DFT results

| Compound | Space group | System | Method | Remark | Result | experiment |
|---|---|---|---|---|---|---|
| Sc4Cu4PO7 | P-3m1 | far pair | r²SCAN | - | closest separation of the P atom pair 4.908 Å | - |
| AgInSe$_{2}$ | R-3m | Mn$_{Ag}$ center, with 14.3% manganese | HSEsol | doubtful: the moment doesn't fit the electron count, so bands are partly filled on this k-mesh | theoretical E$_{LUMO}$ − E$_{HOMO}$ 0.000 eV; total spin magnetic moment of the cell 5 μ_B; maximum atom-resolved spin moment 4.625 μ_B | - |
| La$_{3}$As$_{2}$S(10-10) surface | P-3m1 | 11.1 Å thick layer | PET-MAD-S 1.6 (machine-learned potential) | - | surface energy 1.6 J/m2 | - |
| Cu$_{2}$CdSiSSe$_{3}$ | Cm | Te$_{S}$ center, substitution level 1/4 | PBEsol | - | energy of substitution 1.0 eV | - |
| Ga$_{5}$ScN$_{6}$ | C2/m | - | r²SCAN | - | harmonic mean of the directional hole effective masses 0.609 m0 | - |
| alpha-cristobalite GeO2 | P41212 | (100) surface, 12.5 Å film | sX-LDA | - | theoretical VBM–CBM gap 5.0 eV | bulk GeO2 (rutile, P42/mnm): optical gap 5.35 eV (direct-allowed transition) |
| CuZn$_{2}$P$_{2}$O$_{8}$ | P-1 | Hg$_{Zn}$ center, substitution level 1/4 | PBEsol+DMFT | - | largest persistent d-electron local moment in the paramagnet 0.876 μ_B; largest instantaneous d-shell magnetic moment 0.945 μ_B | - |
| ZrTi$_{6}$Si$_{4}$ | R-3m | - | OFR2 | - | ΔE$_{f}$ -0.6 eV per atom | - |
| SrTa$_{4}$O$_{11}$ | P6$_{3}$22 | Mo$_{Ta}$ center (site 2 of 2), substitution level 1/8 | MS0 | - | total spin magnetic moment of the cell 1 μ_B; maximum atom-resolved spin moment 0.847 μ_B | - |
| 2H-ScCuO2 | P63/mmc | Cr substituting for Sc, 12.5% Cr | PBEsol | - | total spin magnetic moment of the cell 3 μ_B; maximum atom-resolved spin moment 2.787 μ_B | - |
| Au$_{2}$Cu$_{2}$Sn | P4/mbm | Al$_{Sn}$ center, substitution level 1/6 | SOGGA | doubtful: it includes the strain energy of another functional's geometry | energy of substitution -0.2 eV | - |
| Ta$_{3}$NbSn$_{8}$ | P422 | - | PET-OMat-S (machine-learned potential) | - | cell volume per atom 23 Å³ per atom | - |